DFT results

alpha-Al2O3 (R-3c), interstitial Cu, charge +1
functional: DFT (r2SCAN)
shortest Cu–O distance around Cu (×6): 2.06 angstrom
shortest Cu–Al distance around Cu (×2): 2.18 angstrom

cubic indium(III) oxide, copper at the indium position, neutral defect with 2 unpaired electrons at the In(S$_{6}$) site
functional: hybrid DFT (HSE06)
shortest Cu–O distance around Cu (×6): 2.06 angstrom
Cu–O bond-stretching force constant (6 nearest O neighbours): 1.8 eV/Å²

monoclinic gallium(III) oxide, copper at the gallium position, octahedral Ga site, neutral charge state with 2 unpaired electrons
functional: DFT-PBEsol
distance from Cu to each of its 5th through 6th closest O neighbors: 2.06 angstrom
bond-stretching force constant k between Cu and its 5th through 6th closest O atoms: 2.4 eV/Å²